Simulation summary

1. ZnGe2F6(10-13) surface [P-3, no. 147]: r2SCAN meta-GGA (remark: perhaps lowered by a distortion) surface energy 0.07 J/m2
2. PrZn3P3 [P63/mmc, no. 194]: r2SCAN meta-GGA (remark: 4f moments left out) magnetic moment per atom 0.00 Bohr magnetons per atom
3. ZrSi2 (zirconium disilicide) [Cmcm, no. 63]: r2SCAN meta-GGA r2SCAN resistivity of a square wire of width 8 nm at room temperature 32.6 μΩ cm
4. Li4In7AlGe4Sb4 [R3m, no. 160]: r2SCAN+rVV10 with the gap of HSE06, with independent particles k (film, λ = 365 nm) 2.68, film n at 365 nm 4.08